Simulation summary

Task: estimate the r2SCAN result for rhombohedral ZnSn(BO₃)₂ (space group R-3).
Answer: electron effective mass in the ab plane 0.45 mₑ and electron effective mass m_e* along the c direction 0.92 mₑ

Q: What does r2SCAN+rVV10 give for triclinic C₁₁H₇Co₂N₃O₇ (space group P-1)?
A: The electron effective mass along a direction 3° from [01−1] is 35 mₑ.

Task: estimate the r2SCAN+rVV10 result for monoclinic rubidium potassium scandium bromide (Rb₂KScBr₆) (space group C2/m).
Answer: effective electron mass in the b direction 4.4 mₑ, m_e* at 8° from c 7.8 mₑ and conduction-band effective mass 8° off the bc-plane normal 11 mₑ

Task: estimate the r2SCAN result for Pb(OH)2 (space group Cm).
Answer: effective electron mass in the b direction 0.42 mₑ, m_e* at 6° from c 0.49 mₑ and conduction-band effective mass 6° off the bc-plane normal 0.58 mₑ